ωB97M-V//r²SCAN+rVV10 run on amorphous SiO₂ film surface with an areal OH density of 4.1/nm², reaction [C2H3O2]* + Ti(NMe2)4 → NMe2* + [C2H3O2]Ti(NMe2)3 (Ti(NMe2)4 = tetrakis(dimethylamido)titanium) at a full inhibitor layer of acetic acid (bound by AcOH + OH* → C2H3O2* + H2O; 3.4 per nm²), A = 1.45 nm² per cell (remark: not checked against measurements; one patch of a glass that a learned potential made; the slab has a lower form) finished: reaction energy with the products still adsorbed, referenced to the separated reactants = -0.33 eV
DFT (r2SCAN) run on Ti solute at the Σ19 (116)/[1-10] symmetrical tilt grain boundary of bcc Mo, substitutional at a Mo site 3.8 Å from the GB plane, one solute per 0.61 nm² (remark: this method missed its lab check) finished: E_seg relative to a substitutional site in bulk Mo (negative if bound) = 0.07 eV